Calculated properties

We ran r2SCAN on CaRuSb2Te6 in Pmn21 (remark: the magnetic order is undecided) and found that its net magnetization is 0.02 μ_B/atom.
When Zr3PbC2 in P63/mmc (no spin) is calculated with r2SCAN, the cohesive energy is 6.72 eV atom⁻¹ and the total DOS at the Fermi energy is 0.212 per eV per atom.
We ran r2SCAN on VTiNd₂O₆ in C2/c and found that its heat of formation is -3.37 eV atom⁻¹.
When NiAg₄Te₄ in P-1 is calculated with r2SCAN+rVV10, the cell volume per atom is 22.6 Å^3/atom.
When CoBiBa₂O₆ in I4/mmm is calculated with r2SCAN, the calculated density is 7.51 g/cm^3, the decomposition energy (negative if stable) is 72 meV per atom and the cohesive energy is 4.76 eV atom⁻¹.
We ran r2SCAN on Sc2C in P-3m1 and found that its bulk modulus B is 82 GPa.
We ran r2SCAN on Mn₃B₄ in Immm and found that its site magnetic moment (max.) is 2.45 μB, its saturation magnetization is 1.44 T, its absolute spin polarisation at the Fermi level is 15 % and its energy of the lowest non-ferromagnetic order relative to the ferromagnetic state is 34 meV per magnetic atom. Measurements on it find an ordered moment of 0.44 μB (powder, for Mn, Mn at 4(g) site, neutron diffraction).
When Ag₂Fe₃HfAs₄ in P2₁/m is calculated with r2SCAN+rVV10, the heat of formation is -0.24 eV atom⁻¹.